trigonal Ag2GaAlO4 in P-3m1; r²SCAN; D_calc: 6.79 g/cc; ΔE vs. competing phases: 9 meV/atom; E_coh per atom: 4.72 eV atom⁻¹
CaNi2F6 in P-31m; r²SCAN+U; D_calc: 3.95 g/cc; ΔE vs. competing phases: 15 meV/atom
monoclinic CuGaSeS in Cc; r²SCAN; D_calc: 5.04 g/cc; ΔE vs. competing phases: 5 meV/atom; E_coh per atom: 3.69 eV atom⁻¹
cubic Ti6PdGe in Pm-3; r²SCAN; D_calc: 6.05 g/cc; ΔE vs. competing phases: 21 meV/atom; E_coh per atom: 4.91 eV atom⁻¹; N(EF): 1.07 per eV per atom
monoclinic KSi2O4(OH) in C2/m; r²SCAN; D_calc: 2.37 g/cc; ΔE vs. competing phases: -11 meV/atom; E_coh per atom: 5.55 eV atom⁻¹; vs experimental value: KSi2O4(OH) (phase not stated): density 2.417 g/cm³ (288 K)
GdAg2In in Fm-3m; r²SCAN; D_calc: 9.47 g/cc; ΔE vs. competing phases: -17 meV/atom; E_coh per atom: 3.42 eV atom⁻¹; N(EF): 0.33 per eV per atom
tetragonal Ba(PF6)2 in P-4m2; r²SCAN+rVV10; D_calc: 3.21 g/cc; ΔE vs. competing phases: 17 meV/atom; E_coh per atom: 4.49 eV atom⁻¹
cubic Tb2Zr2O7 in Fd-3m; r²SCAN; D_calc: 7.01 g/cc; ΔE vs. competing phases: 40 meV/atom